{"compound": "M-phase (P21/c) ZrO₂ (100) film with 6 layers of metal ions and vacuum on both sides", "system": "uncapped, biaxial strain: +3%", "method": "one-shot HSE06 on r2SCAN+rVV10 orbitals and geometries", "remark": "not checked against measurements; the k-mesh can miss a band edge", "depth of the bulk conduction band minimum below the mean vacuum level of the two faces [eV]": 3.37}
{"compound": "M-phase (P21/c) Hf₀.₅Zr₀.₅O₂ (001) film with 6 layers of metal ions and vacuum on both sides", "system": "alternate-plane Hf/Zr ordering, ε_biaxial = -3%, bare surfaces", "method": "HSE06 on r2SCAN+rVV10 geometries", "remark": "not checked against measurements; the k-mesh can miss a band edge", "EA (bulk band edge, higher-vacuum-level surface) [eV]": 3.13, "E_vac − E_CBM(bulk) at the face with the lower vacuum level [eV]": 3.03}
{"compound": "a free-standing (101) film of 10 cation layers cut from rutile (P42/mnm) TiO2", "system": "bare", "method": "one-shot HSE06 on r2SCAN+rVV10 orbitals and geometries", "remark": "not checked against measurements; one-shot gaps come out too wide in this compound; the k-mesh can miss a band edge", "depth of the conduction band minimum below the vacuum level, averaged over both faces [eV]": 3.71, "calculated VBM–CBM gap (counting any surface states) [eV]": 3.9}
{"compound": "M-phase (P21/c) HfO₂ (010) film with 6 layers of metal ions and vacuum on both sides", "system": "in-plane lattice constants optimized, areas taken before relaxation, unpassivated", "method": "r2SCAN+rVV10", "remark": "not checked against measurements; the k-mesh can miss a band edge", "depth of the bulk conduction band minimum below the mean vacuum level of the two faces [eV]": 3.69}